{"formula": "CdSn3Te4", "sg": "Pm-3m, No. 221", "xc": "PBEsol", "Hill shear modulus [GPa]": 26.96, "Young's modulus (Voigt–Reuss–Hill average) [GPa]": 68.50, "E_mix (ref. SnTe and CdTe, both Fm-3m) [meV atom⁻¹]": -4.120, "VRH Poisson's ratio": 0.270, "longitudinal sound velocity v_l (polycrystalline) [km s⁻¹]": 3.552, "transverse acoustic velocity v_T in polycrystalline form [km s⁻¹]": 1.993}
{"formula": "LuPd2Au2", "sg": "C2/m, No. 12", "xc": "PET-OMat-S (machine-learned potential)", "Hill shear modulus [GPa]": 37.34, "Young's modulus (Voigt–Reuss–Hill average) [GPa]": 101.9, "highest zone-center phonon frequency of the computed cell [cm^-1]": 136.7, "E_mix (ref. LuPd4 and LuAu4, both I4/m) [meV atom⁻¹]": -28.79, "VRH Poisson's ratio": 0.364, "longitudinal sound velocity v_l (polycrystalline) [km s⁻¹]": 3.470}
{"formula": "ordered Cd0.6Zn0.4Te", "sg": "Cm, No. 8", "xc": "bond-order (force field)", "Hill shear modulus [GPa]": 19.47, "Young's modulus (Voigt–Reuss–Hill average) [GPa]": 50.82, "VRH Poisson's ratio": 0.305, "longitudinal sound velocity v_l (polycrystalline) [km s⁻¹]": 3.433, "transverse acoustic velocity v_T in polycrystalline form [km s⁻¹]": 1.819, "θ_D^el [K]": 192.3}
{"formula": "Sr6Te4SSe", "sg": "C2/m, No. 12", "xc": "MACE-MPA-0 (machine-learned potential)", "Hill shear modulus [GPa]": 22.24, "Young's modulus (Voigt–Reuss–Hill average) [GPa]": 55.02, "highest zone-center phonon frequency of the computed cell [cm^-1]": 164.3, "E_mix (ref. Sr6S5Se and Sr6Te5Se, both C2/m) [meV atom⁻¹]": 19.43, "VRH Poisson's ratio": 0.237, "longitudinal sound velocity v_l (polycrystalline) [km s⁻¹]": 3.779}